compound & space group & case & functional & result \\
\hline
FeTaS4 & Cmmm & - & LDA & net magnetic moment μ 0.00 μ_B/atom \\
orthorhombic Cd$_2$SeTe & Ima2, no. 46 & - & HSE06@PBE & calculated energy gap 1.00 eV \\
NaHS & P21/m & +5.4% shear strain between [001] and [010] & PBEsol & mean nearest-neighbor separation 1.764 Å; minimum distance from S to its nearest neighbors 1.366 Å; longest S bond length in the first coordination shell 1.366 Å \\
Si3P4 & P31c & - & PBEsol & harmonic average of the effective mass of holes over crystal directions 1.408 m₀; Voigt–Reuss–Hill shear modulus 34.10 GPa; VRH-averaged elastic modulus E 87.04 GPa; single-crystal elastic constant C11 116.3 GPa; single-crystal elastic constant C12 44.91 GPa \\
alpha-Ta5Si3 & I4/mcm & -3% biaxial strain in the (110) plane, other dimensions held & PBE & near-Fermi-level density of states (DOS, window half-width ≈ 0.4 eV) 0.355 states/eV per atom; total energy per atom referenced to zero strain 50.06 meV per atom; average in-plane normal stress (+ tensile, − compressive) -17.89 GPa \\
rhombohedral ZnCdSi$_2$O$_6$ & R3, no. 146 & - & PBEsol & effective mass of electrons 0.31 m₀ \\
orthorhombic AlPbAgAs$_2$ & Pmmm, no. 47 & - & PBE+D3(BJ) & near-Fermi-level density of states (DOS, window half-width ≈ 0.2 eV) 0.411 states/eV per atom \\
rhombohedral GeBiSbSe$_4$ & R3m, no. 160 & - & LDA & volume 23.6 Å³ per atom \\